According to HSE06 hybrid DFT, B on C's site next to Si on C's site in 4H-SiC in P63mc (4H polytype, charge 0, spin 1/2, on the quasi-cubic site of C and the quasi-cubic site of C, about C1 symmetry, nucleus: Si with 4 Si at 2.16 to 2.20 Å, part of the defect, 2.95 Å from the atom with the most spin) (remark: the isotropic part lacks core polarization) has an isotropic ²⁹Si hyperfine coupling a of -41.9 MHz and an axial ²⁹Si hyperfine coupling b (A∥ = a + 2b) of -30.4 MHz. At the PBEsol on HSE06 geometries level, the Se(Si)–Se(Si) center in diamond cubic Si in Fd-3m (charge +1, spin 1/2, about D3d symmetry, nucleus: Si with 4 Si at 2.35 to 2.36 Å, 5.86 Å from the atom with the most spin, mean of 12 alike) (remark: probably depends on the cell's size; sensitive to the k-mesh; the isotropic part lacks core polarization) shows an isotropic ²⁹Si hyperfine coupling a of -9.74 MHz and an axial ²⁹Si hyperfine coupling b (A∥ = a + 2b) of -0.29 MHz. At the r2SCAN on HSE06 geometries level, Ta(Si) in zincblende Si0.5Ge0.5 (an ordered alloy, charge -1, spin 1, about Td symmetry, nucleus: Si with 4 Ge at 2.39 to 2.40 Å, 7.87 Å from the atom with the most spin, mean of 12 alike) (remark: the isotropic part lacks core polarization) shows an isotropic ²⁹Si hyperfine coupling a of -1.82 MHz and an axial ²⁹Si hyperfine coupling b (A∥ = a + 2b) of 0.09 MHz. At the PBEsol on HSE06 geometries level, Sb(Hf) in zircon-type HfSiO4 (charge 0, spin 1/2, about D2d symmetry, nucleus: Si with 4 O at 1.62 Å, 3.01 Å from the atom with the most spin, mean of 2 alike) (remark: this charge is never the stable one; the isotropic part lacks core polarization) shows an isotropic ²⁹Si hyperfine coupling a of 2.48 MHz and an axial ²⁹Si hyperfine coupling b (A∥ = a + 2b) of -0.61 MHz.